YNb2Pd9 [I4/mmm]; r²SCAN+D3(BJ)-ATM; electronic density of states near the Fermi level (within about 0.4 eV): 0.409 states/eV per atom
TaNb2WC3 [R3m], neutral W-on-Ta antisite, 28-atom cell; HSE; electronic density of states near the Fermi level (within about 0.4 eV): 0.357 states/eV per atom
Ti4CoPd [P4/mmm], neutral V_Co center, 24-atom cell; r²SCAN+rVV10; electronic density of states near the Fermi level (within about 0.4 eV): 0.802 states/eV per atom; spin polarization near the Fermi level: 2.50 %; net μ_spin per cell: 0.993 Bohr magnetons; maximum spin magnetic moment on a single atom: 1.302 Bohr magnetons
CaLaAuZn [F-43m], Ni_Au center, 1 in 8; GGA-PBEsol; electronic density of states near the Fermi level (within about 0.4 eV): 0.682 states/eV per atom
Ag3Zn4Al2 [C2/m]; HSE; electronic density of states near the Fermi level (within about 0.4 eV): 0.260 states/eV per atom
Fe5Pt4Pd [C2/m]; r²SCAN; electronic density of states near the Fermi level (within about 0.4 eV): 0.593 states/eV per atom; spin polarization near the Fermi level: -50.08 %; maximum spin magnetic moment on a single atom: 3.196 Bohr magnetons
MoAs2 [Cmc21], neutral As vacancy (4-fold site), 36-atom cell; HSE; electronic density of states near the Fermi level (within about 0.4 eV): 0.228 states/eV per atom
Ag12Ga3Sn [P4/mmm], neutral Ag vacancy (site 2 of 5), 32-atom cell; GGA-PBEsol (remark: doubtful); electronic density of states near the Fermi level (within about 0.4 eV): 0.359 states/eV per atom
CaAg2 [Imma], Y_Ca center, 1 in 8; mBEEF; electronic density of states near the Fermi level (within about 0.4 eV): 0.433 states/eV per atom
LiSr2RuO6 [Fm-3m], neutral Ru_Li center, 40-atom cell; r²SCAN; electronic density of states near the Fermi level (within about 0.4 eV): 0.572 states/eV per atom
VTaC2 [P3], neutral v_Ta center (site 1 of 3), 36-atom cell; r²SCAN; electronic density of states near the Fermi level (within about 0.4 eV): 0.451 states/eV per atom
TiNi2ZnAl4 [C2/m], Hf_Ti center, 1 in 4; GGA-PBEsol; electronic density of states near the Fermi level (within about 0.4 eV): 0.416 states/eV per atom
Ti2NbRh2Cu2Al [Pmm2]; r²SCAN; electronic density of states near the Fermi level (within about 0.4 eV): 0.744 states/eV per atom; enthalpy of mixing ΔH_mix from the Pmm2 end members Ti3Rh2Cu2Al and Nb3Rh2Cu2Al: 2.992 meV/atom
LaZn2GaGe [P4/nmm]; r²SCAN; electronic density of states near the Fermi level (within about 0.4 eV): 0.213 states/eV per atom
A15 Cr3Si, Sb_Si center, 1 in 8; SCAN; electronic density of states near the Fermi level (within about 0.4 eV): 0.680 states/eV per atom
RuCo2Al3 [P4/mmm], Pt substituting for Ru, 1 in 4; GGA-PBEsol; electronic density of states near the Fermi level (within about 0.4 eV): 0.448 states/eV per atom
CrPdAs [P-62m], P_As center (next to 6 Cr and 3 Pd), 16.7% P; HSE12s; electronic density of states near the Fermi level (within about 0.4 eV): 0.274 states/eV per atom; spin polarization near the Fermi level: 18.34 %; net μ_spin per cell: 20.55 Bohr magnetons; maximum spin magnetic moment on a single atom: 3.687 Bohr magnetons
Sc2AsSe [P4/mmm], neutral As_Sc center (next to 4 As and 2 Se), 32-atom cell; GGA-PBEsol; electronic density of states near the Fermi level (within about 0.4 eV): 0.393 states/eV per atom
Ti4V2C3N3 [P4mm], Cr_V center (next to 4 C and 2 N), 1 in 8; GGA-PBEsol (remark: doubtful: the cells may differ in a second way, such as a distortion that only some of them made, so their differences needn't come from the stated change); electronic density of states near the Fermi level (within about 0.4 eV): 0.411 states/eV per atom
Al4HfZr2C6 [R-3m]; HSE; electronic density of states near the Fermi level (within about 0.4 eV): 0.117 states/eV per atom
Y2PdGa7 [P4mm], neutral V_Ga center (site 1 of 5), 30-atom cell; r²SCAN; electronic density of states near the Fermi level (within about 0.4 eV): 0.312 states/eV per atom
Ni4Cu3Al7 [Amm2], Zn_Ni center (site 3 of 4), 25% Zn; HSE; electronic density of states near the Fermi level (within about 0.4 eV): 0.219 states/eV per atom
CrPt2Ni [P4/mmm]; HISS; electronic density of states near the Fermi level (within about 0.4 eV): 0.473 states/eV per atom; spin polarization near the Fermi level: 20.30 %; maximum spin magnetic moment on a single atom: 3.614 Bohr magnetons
Ge2BiGaTe5 [R3m], neutral Bi_i center, 36-atom cell; HSE03; electronic density of states near the Fermi level (within about 0.4 eV): 0.279 states/eV per atom
Ta3Si5C8 [P3m1], Ge_C center (site 3 of 8), 12.5% Ge; HSE; electronic density of states near the Fermi level (within about 0.4 eV): 0.237 states/eV per atom
Ru2B3 [P6_3/mmc], Nb_Ru center, 1 in 16; HSE; electronic density of states near the Fermi level (within about 0.4 eV): 0.165 states/eV per atom
Ir3Pt [I4/mmm], Ni substituting for Pt, 1 in 8; HISS; electronic density of states near the Fermi level (within about 0.4 eV): 0.694 states/eV per atom
Sc6Zn6Sn2Si [C2/m]; OFR2; electronic density of states near the Fermi level (within about 0.4 eV): 0.678 states/eV per atom
HfNi2Si2 [I4/mmm], Pd substituting for Si, 25% Pd; r²SCAN; electronic density of states near the Fermi level (within about 0.4 eV): 0.677 states/eV per atom
CoRh2S4 [Fd-3m]; optPBE-vdW; electronic density of states near the Fermi level (within about 0.4 eV): 0.592 states/eV per atom
Hf2VIn [P4/mmm]; r²SCAN; electronic density of states near the Fermi level (within about 0.4 eV): 1.038 states/eV per atom
L12 Ni3Fe, In_Ni center, 1 in 24; GGA-PBEsol; electronic density of states near the Fermi level (within about 0.4 eV): 0.929 states/eV per atom; spin polarization near the Fermi level: -61.63 %; maximum spin magnetic moment on a single atom: 2.881 Bohr magnetons